DFT results

- wurtzite GaN co-doped with Sr (8.33% of cation sites) and Sn (8.33% of cation sites), stress-free, one Ga40Sr4Sn4N48 SQS, most favourable unconstrained ferroelectric reversal path identified in a cell of 48 f.u.: HSE06 on r2SCAN+rVV10 geometries (remark: not checked against measurements) energy barrier for polarization reversal 86.3 meV per formula unit